DFT results

formula	symmetry	case	theory	remark	energy of substitution [eV]
NbIr7	Fm-3m	Ru substituting for Ir (next to 12 Ir), 1 in 28	DFT-r2SCAN	doubtful	-0.3
Sn₃Ge₄Se₂Te₅	Cm	substitutional Bi on the Sn site (site 2 of 3), 1 in 9	DFT (LDA)	doubtful: it includes the strain energy of another functional's geometry	0.6